Simulation summary

crystal; symmetry; theory; phonon-induced slope of Eg(T) at 300 K without thermal expansion [meV/K]; constant-volume zero-point band-gap renormalisation [meV]; constant-volume vibrational band-gap renormalisation at 300 K [meV]
YVO4; I41/amd; r²SCAN; -0.57; -486; -578